Computed values

aqueous conversion of [MoO2(C2H5O2)(OH)(H2O)] (octahedral, singlet, ligand bound by 1 alcohol O and 1 alcohol OH, protonated at coordinated alcohol O) to [MoO2(C2H6O2)(OH)2] (trigonal bipyramidal, singlet, ligand bound by 1 alcohol OH, protonated at alcohol O and coordinated alcohol O), balanced by liquid water; ligand, in any protonation state: ethylene glycol by ωB97M-V/SMD//B3LYP-D4 with 12 explicit outer waters and a learned potential's vibrations (remark: not checked against measurements; unsure by about 10 kJ/mol) => standard Gibbs energy change at 25 °C 29.0 kJ/mol
thermally activated (plasma-free) ALD of NbSi₂ on NbSi₂(10-12) with Si termination, half-cycles in the order NbCl₅, Si₃H₈, doses: 10 Pa for 2 s then 100 Pa for 10 s, with 5 s purges by a mean-field microkinetic model on r2SCAN+rVV10//rev-vdW-DF2 (worse than guessing on published processes) (remark: this model missed its lab check; some by-products' volatility is assumed; saturation is unsure, as dense layers rebuild the surface; etching; that may be false, as this functional puts deposition too far uphill; the amount may depend on the film's assumed reach) => net Nb growth per cycle (200 °C) -0.19 atoms/nm², net Si growth per cycle (200 °C) -0.38 atoms/nm², net Nb growth per cycle (300 °C) -5.0 atoms/nm², net Si growth per cycle (300 °C) -10 atoms/nm², net Nb growth per cycle (400 °C) -5.0 atoms/nm², net Si growth per cycle (400 °C) -10 atoms/nm²
Br-atom loss on electron ionization of gaseous ZrClBr₂ (products: ZrClBr⁺ + Br + 2 e⁻) by CCSD(T)//ωB97X-D3(BJ) (remark: not checked against measurements) => thermochemical threshold energy at 0 K 11.80 eV
substrate-free ZrO₂ film with a thickness of 8 cation layers, cut parallel to the (110) plane of the polar Pca21 crystal, biaxially strained by -3%, bare surfaces, polar axis [001] by r2SCAN+rVV10 (remark: not checked against measurements; it may have no barrier to the lower form; only metastable; the k-mesh can miss a band edge) => electron affinity (from the bulk band edge, face with the higher vacuum level) 2.49 eV, electron affinity (from the bulk band edge, face with the lower vacuum level) 1.62 eV
amorphous InGaZnO4 (cooled at 3 K/ps), O atom (bonded to 1 In, 1 Ga and 1 Zn at 1.80 to 2.09 Å), defect-free, quenched sample 2 by HSE06 on r2SCAN geometries (remark: such values missed their lab check; a learned potential made the glass) => quadrupole coupling C_Q of ¹⁷O 4.61 MHz
gas-phase fragmentation Zn(SH)⁺ → SH⁺ + Zn by ωB97M-V//ωB97X-D3(BJ) (remark: not checked against measurements) => dissociation energy at 0 K 3.48 eV
amorphous Al₂O₃ with 7.2×10¹⁴ OH/cm², MoF6 adsorbed on a full inhibitor layer of butylphosphonic acid (bound by BuPO3H2 + OH* → PC4H10O3* + H2O; 5.4 per nm²), simulation cell cross-section 1.11 nm² by r2SCAN+rVV10 (remark: one patch of a glass that a learned potential made; the reference layer relaxed to a lower form; the slab has a lower form) => shortest distance from the molecule's F to an inhibitor's H 2.56 Å, height of the precursor's Mo above the undisturbed layer's top heavy atom -0.4 Å, net Bader charge of the adsorbed molecule -0.05 e
cubic iridium (space group Fm-3m), interstitial H (Hᵢ) diffusion, tunneling neglected, 1 bar H₂, assuming a dilute solution and no compound formation by r2SCAN + harmonic transition-state theory (remark: this method missed its lab check on activation energies) => log10 of the permeability in atoms/(m s) (100 °C) 0.1, log10 of the permeability in atoms/(m s) (400 °C) 8.7, log10 of the permeability in atoms/(m s) (800 °C) 12.7
fourth intermediate in the aqueous cleavage of the Si-N bond of Si(NH2)2(OH)-N(SiH3)2 (a cluster model of silicon nitride) by HF with H3O⁺, 3 further explicit waters, etchant at 1 mol/L, its parts already together, associative path; at this point: adduct by ωB97M-V/SMD//B3LYP-D4 => Si-N Wiberg bond order (bond to the leaving group) 0.61, intrinsic atomic orbital charge on the central Si 1.79 e, intrinsic atomic orbital charge on the leaving N -1.32 e, Si-F Wiberg bond order (new bond) 0.48
3.2 O atoms/nm² at the interface between CsCl-type RuAl(110) and CsCl-type RuAl(110), layers listed bottom to top, close-packed directions aligned by r2SCAN + Landauer transport (remark: this method missed its lab check on sharp joins of pure metals; an idealized interface; it has moments that may be an artifact) => specific resistance 0.578 fΩ m², mean electron reflection probability 44.0 %, Landauer conductance per area 0.7610 ×10¹⁵ S/m²
bare Al(111), C atom (in C2H6Si; bonded to 3 H and Si; one of 2 alike) of the adsorbed product of the step SiMe3* → SiMe2* + Me* (earlier: SiMe3(NMe2) dissociates at its bond to NMe2), coverage 0.91 per nm² by r2SCAN+rVV10 (remark: the product may have lower forms) => shortest bond length C-H 1.09 Å, longest bond length C-H 1.10 Å, bond length C-Si 1.92 Å, height above the adsorbate-free surface's top heavy atom 3.1 Å
anatase TiO2 with 2 Al for Ti and 1 O vacancy in 8 formula units, lowest arrangement found, (101) film at +2% biaxial strain, space group P-1, the ideal anatase cell's axes by PBEsol on r2SCAN+rVV10 geometries (remark: not checked against measurements; for one orientation of the dopants) => mean Born effective charge of O along a -2.54 e, mean Born effective charge of O along b -2.40 e, mean Born effective charge of O along c -2.42 e